DFT results

## gas-phase dissociative electron attachment e⁻ + Ir(C4H6) → Ir⁻ + 1,3-C4H6, ligand: butadiene
CCSD(T)//ωB97X-D3(BJ) results
remark: not checked against measurements; some of this molecule's thresholds have a large triples correction
thermodynamic threshold (T = 0 K): 0.63 eV

## α-cristobalite SiO2(101) with 4.9 single silanols per nm², reaction OH* + CF3COOH → O2CCF3* + H2O (surface group's replacement), 1.63 nm² cell
r2SCAN+rVV10 results
remark: the saddle covers only a later part of the step
change in activation energy on including ZPE, with the adsorbed state as the initial state: 0.00 eV
zero-point energy correction to the transition-state energy relative to the separated reactants: 0.04 eV

## Al₃V [I4/mmm], 0.2 at.% excess V, D022 structure
RPBE + transition-state theory with r2SCAN vibrations results
remark: the same calculation in r2SCAN missed its lab check on diffusion in compounds; uses lower magnetic states in which it wasn't relaxed; a lower path may exist
activation energy for net-transport (non-tracer) diffusion of V in the basal plane at 300 °C: 2.15 eV
log10[D_V (cm² s⁻¹)] for net mass transport, not tracer diffusion, at 100 °C, ⊥ c: -33.0
log10[D_V (cm² s⁻¹)] for net mass transport, not tracer diffusion, at 300 °C, ⊥ c: -22.9
log10[D_V (cm² s⁻¹)] for net mass transport, not tracer diffusion, at 400 °C, ⊥ c: -20.1

## the reaction Co(iPr-amd)2* → Co(CH3CH(CH2)NC(CH3)NCH(CH3)CH3)(iPr-amd)* + H* on Co/Si-terminated CoSi(100), iPr-amd: N,N'-diisopropylacetamidinate
RPBE//rev-vdW-DF2 results
remark: this method puts whole depositions too far uphill; close to its periodic image, so may depend on the cell's size; may be bound too weakly, as this method favours another spin
reaction energy with each species adsorbed separately: 0.05 eV

## monoclinic HfO₂, Mn substituting for Hf, net spin 4 μB at charge +1 and 3 μB at charge 0
DD-r2SCAN results
remark: the spin is unsure; such values missed their lab check
photon energy of vertical emission on electron capture at charge +1, if radiative: 4.29 eV

## adlayer of EtCp on Si-terminated CoSi2(111), 1.12 nm² cell
rev-vdW-DF2 results
remark: the surface itself rearranges; the thin slab's top layer has slid
surface work function at 4.5 adsorbates/nm²: 3.92 eV
Bader net charge per adsorbed species (mean) at 4.5/nm²: -0.95 e

## Ge-O bond breaking by H₃PO₄(aq) in SiGe modeled as a GeH₂(SiH₃)-OH cluster, 3 further explicit waters, etchant at 1 mol/L, an alternative to the lowest path found, associative path
ωB97M-V/SMD//B3LYP-D4 results
remark: this method missed its lab check; rough, as a constrained structure stands in for a saddle
overall free-energy barrier ΔG‡ (25 °C, largest climb from the reactants or any earlier minimum): 60.8 kJ/mol

## an isolated pair of neutral Zn atoms, lowest electronic state found, relative to the separate atoms
scalar-relativistic ωB97M-V results
remark: not checked against measurements
energy relative to the separated atoms at R = 1.2 Å: 40.46 eV
energy relative to the separated atoms at R = 1.3 Å: 26.38 eV
energy relative to the separated atoms at R = 1.4 Å: 17.51 eV
energy relative to the separated atoms at R = 1.5 Å: 11.74 eV
energy relative to the separated atoms at R = 1.6 Å: 7.970 eV
energy relative to the separated atoms at R = 1.8 Å: 3.776 eV

## ZnInGaO₄ [R3m], Ca substituting for Ga, ordered model, charge -1, no free-carrier scattering, 1e20 defects/cm³
PBEsol (partly with r2SCAN force constants) + T-matrix and Boltzmann transport results
remark: the same calculation in r2SCAN missed its lab check on dopants that give free carriers; the defect's scattering is probably a little low; the real, disordered material conducts heat much less well
average phonon-defect scattering rate at 0.5 THz: 0.0098 ns⁻¹
average phonon-defect scattering rate at 1 THz: 0.16 ns⁻¹
average phonon-defect scattering rate at 1.5 THz: 0.88 ns⁻¹
average phonon-defect scattering rate at 2 THz: 8.3 ns⁻¹
average phonon-defect scattering rate at 3 THz: 30 ns⁻¹
average phonon-defect scattering rate at 4 THz: 41 ns⁻¹

## cyclo[C(CH2CH3)(SiH3)CHCHCHCH] adsorbed on Ni-terminated δ-Ni2Si(100) (axes b < a < c)
detailed balance with unit sticking on r2SCAN+rVV10//rev-vdW-DF2 results
remark: the same calculation in rev-vdW-DF2 missed its lab check on binding energies
base-10 logarithm of the desorption rate constant in s⁻¹ at 200 °C: -17.3
base-10 logarithm of the desorption rate constant in s⁻¹ at 300 °C: -10.8
base-10 logarithm of the desorption rate constant in s⁻¹ at 400 °C: -6.3

## cubic Y₂O₃, Ta interstitial defect
r2SCAN with HSE06 band edges results
remark: a lower state may be missing; spin-orbit coupling matters here, and is left out; less sure for a partly filled d or f shell; an unsure finite-size correction; a charge may not be stable; the host's gap may be too narrow
(+4/+3) defect level above the top of the valence band: 3.08 eV
(+4/+3) defect level below the bottom of the conduction band: 2.58 eV
(+3/+2) defect level above the top of the valence band: 3.15 eV
(+3/+2) defect level below the bottom of the conduction band: 2.50 eV

## wurtzite Al₀.₇₅Sc₀.₂₅N:O with 6.25% anion-site substitution and 2.08% of cation sites vacant for charge compensation, (0001) film at -1% biaxial strain, one quasi-random Al35Sc12N45O3 cell, single domain
PBEsol results
remark: not checked against measurements
33 component of the piezoelectric stress tensor e: 1.89 C/m²
31 component of the piezoelectric stress tensor e: -0.72 C/m²
15 component of the piezoelectric stress tensor e: -0.34 C/m²
effective piezoelectric stress coefficient e31,f of a clamped film: -1.63 C/m²

## adsorbate-free Ru(0001), etch step CF4(g) → CF3 (on 1 Ru) + F (on 3 Ru) (CF4 breaking its C-F bond), 1.01 nm² cell
transition-state theory on rev-vdW-DF2//r2SCAN+rVV10 results
remark: not checked against measurements
log10 of the rate per vacant site in s⁻¹ for barrier crossing from the gas phase, 1 Torr and 25 °C: -20.4
log10 of the rate per vacant site in s⁻¹ for barrier crossing from the gas phase, 1 Torr and 250 °C: -9.8
log10 of the rate per vacant site in s⁻¹ for barrier crossing from the gas phase, 1 Torr and 600 °C: -3.9
common logarithm of the elementary-step rate constant in s⁻¹ at 25 °C, referenced to the adsorbed state: -12.2

## pre-reaction complex of the gas-phase ligand exchange MoI₄ + Si₂H₆ → MoHI₃ + SiH₃SiH₂I, triplet
ωB97X-D3(BJ) results
r(Si–I) for the bond made in the reaction: 3.91 angstrom
Mayer bond order of the new Si–I bond made by the reaction: 0.00

## ordered Mg₀.₇₅Hg₀.₂₅ [P6₃/mmc], r2SCAN structure
LAK + Boltzmann transport with a constant mean free path results
remark: the same calculation in r2SCAN missed its lab check
Hall carrier concentration nH at 295 K (from the magnitude of the mean RH): 1.33 ×10²² cm⁻³
μH(295 K) per nm of mean free path: 2.47 cm² V⁻¹ s⁻¹

## near-interface V_As at the cation-terminated In₀.₅Ga₀.₅As(001)/Al₂O₃ interface, 7.9 Å into the In0.5Ga0.5As from interface 2, the lower cation-terminated (001) face of In0.5Ga0.5As against Al2O3, at a site bonded to 2 Ga + 2 In, Fermi level at the VBM of In0.5Ga0.5As, against grey As
r2SCAN results
remark: one site in one model; not checked against measurements
ΔEf, charge state +3: 3.48 eV
ΔEf, charge state +2: 3.17 eV
ΔEf, charge state +1: 2.38 eV
ΔEf, charge state 0: 2.88 eV
ΔEf, charge state -1: 3.30 eV